Simulation summary

r²SCAN run on YPdGa6 (space group P4/mmm) finished: energy of formation = -0.47 eV/atom
r²SCAN run on G-type praseodymium disilicate finished: energy of formation = -3.42 eV/atom
HSE run on Zn4B6O12Se (space group I-43m, No. 217) finished: energy of formation = -2.18 eV/atom
r²SCAN run on Ta3Al2C (space group P4132) finished: energy of formation = -0.53 eV/atom
r²SCAN run on ZnPd5S (space group P4/mmm, No. 123) finished: energy of formation = -0.36 eV/atom
r²SCAN+rVV10 run on AlBeCdCuTe4 (space group I-4, No. 82) finished: energy of formation = -0.43 eV/atom
r²SCAN run on AlCu2Ca (space group R-3m, No. 166) finished: energy of formation = -0.28 eV/atom
r²SCAN+U run on NiPb2O4 (space group P4_122, No. 91) finished: energy of formation = -1.13 eV/atom